With HSE06, we obtain for Mg replacing Cu (Mg_Cu) in YCuW2O8 in P-1, #2 (remark: further charges may be stable) a transition level ε(+/0) measured from the VBM of 1.90 eV and a transition level ε(+/0) measured down from the CBM of 0.47 eV. Calculations on interstitial H in Cu2MoS4 in P-42m with r²SCAN+rVV10 with HSE06 band edges yield a transition level ε(+/0) measured from the VBM of 1.00 eV and a transition level ε(+/0) measured down from the CBM of 0.83 eV. Calculations on Li on Cd's site in rock-salt CdS in Fm-3m with r²SCAN with HSE06 band edges yield a transition level ε(+/−) measured from the VBM of 0.25 eV and a transition level ε(+/−) measured down from the CBM of 0.98 eV. With r²SCAN with HSE06 band edges, we obtain for a Sb monovacancy (V_Sb) in Nb2Ir2GaSb in I-42d, #122 a transition level ε(+/0) measured from the VBM of 0.50 eV and a transition level ε(+/0) measured down from the CBM of 0.48 eV. With HSE06, we obtain for a Na monovacancy (v_Na) in NaVO2F2 in P21, #4 a transition level ε(0/−) measured from the VBM of 1.30 eV and a transition level ε(0/−) measured down from the CBM of 2.56 eV. With r2SCAN, we obtain for an interstitial F atom neighboring B replacing C (F_i–B_C) in 4H-silicon carbide in P63mc, #186 a transition level ε(2+/+) measured from the VBM of -0.11 eV, a transition level ε(+/0) measured from the VBM of 0.22 eV and a transition level ε(0/2−) measured from the VBM of 1.74 eV. Calculations on F on S's site in GeS2 in I-42d with HSE06 yield a transition level ε(+/0) measured from the VBM of 1.91 eV, a transition level ε(+/0) measured down from the CBM of 1.79 eV, a transition level ε(0/−) measured from the VBM of 2.01 eV and a transition level ε(0/−) measured down from the CBM of 1.69 eV. With r²SCAN+rVV10 with HSE06 band edges, we obtain for La on Ba's site in BaAgAs in P63/mmc a transition level ε(+/0) measured from the VBM of 0.69 eV and a transition level ε(+/0) measured down from the CBM of 0.00 eV.